Calculated properties

Calculations on Ti4Ga3Hg [I4/mmm] (same cell size and shape as Ti4Cu3Hg) with MACE-MPA-0 (machine-learned potential) (remark: without LO-TO splitting) yield an ω_max(Γ) of 328 cm^-1.
With MEAM (force field), we obtain for Mn3Fe2 [P4/mmm] (remark: without LO-TO splitting) an ω_max(Γ) of 242 cm^-1.
With PET-OMat-S (machine-learned potential), we obtain for VNiSi [P6_3/mmc] (remark: without LO-TO splitting) an ω_max(Γ) of 392 cm^-1.
With PET-OMat-S (machine-learned potential), we obtain for W3Te4 [P6_3/m] (remark: without LO-TO splitting) an ω_max(Γ) of 200 cm^-1.